DFT results

Q: What does PBEsol give for a two-dimensional (2D) nanosheet of ScBi₂SbTe₆ (remark: doubtful)?
A: The ionization potential is 5.0 eV.

Task: estimate the AM05 result for a two-dimensional (2D) nanosheet of MoSeTe (remark: doubtful).
Answer: ionization potential 5.6 eV

Q: What does PBEsol give for a two-dimensional (2D) nanosheet of HgSnSe₂?
A: The ionization potential is 5.5 eV.

Q: What does HSE06 give for a two-dimensional (2D) nanosheet of ordered SnS₀.₂₅Se₀.₂₅Te₀.₅ (remark: doubtful)?
A: The ionization potential is 4.5 eV.

Task: estimate the PBE result for a sheet of GeS.
Answer: ionization potential 5.1 eV

Q: What does PBE give for a two-dimensional (2D) nanosheet of indium oxide chloride (+1.2% biaxial strain in its plane)?
A: The ionization potential is 7.8 eV.

Task: estimate the PBEsol result for a two-dimensional (2D) nanosheet of YTeI (on the lattice of BiTeI) (remark: doubtful).
Answer: ionization potential 6.2 eV

Task: estimate the LDA result for a sheet of In3Al2GaSe6 (+2.25% uniaxial strain along a shortest lattice vector, other dimensions held) (remark: doubtful).
Answer: ionization potential 6.2 eV

Q: What does PBEsol give for a sheet of PtSe2?
A: The ionization potential is 5.7 eV.

Q: What does LDA give for a two-dimensional (2D) nanosheet of GeCrTe₃ (+3.6% biaxial strain in its plane)?
A: The ionization potential is 5.6 eV.

Q: What does PBEsol give for a sheet of MoO2 (+4% biaxial strain in its plane)?
A: The ionization potential is 6.3 eV.

Task: estimate the PBE result for a two-dimensional (2D) nanosheet of ordered W₀.₅Mo₀.₅SSe (+0.75% biaxial strain in its plane).
Answer: ionization potential 5.5 eV

Q: What does PBEsol give for a two-dimensional (2D) nanosheet of germanium(II) telluride?
A: The ionization potential is 4.1 eV.

Task: estimate the PBEsol result for a two-dimensional (2D) nanosheet of moly disulfide (-1.6% uniaxial strain in its plane, at right angles to a shortest lattice vector).
Answer: ionization potential 5.9 eV

Task: estimate the RPBE result for a two-dimensional (2D) nanosheet of tin(II) oxide (+2.4% uniaxial strain in its plane, at right angles to a shortest lattice vector, other dimensions held).
Answer: ionization potential 5.1 eV

Q: What does LDA+SOC give for a two-dimensional (2D) nanosheet of ordered W₀.₅Mo₀.₅S₂ (+1.5% biaxial strain in its plane)?
A: The ionization potential is 6.0 eV.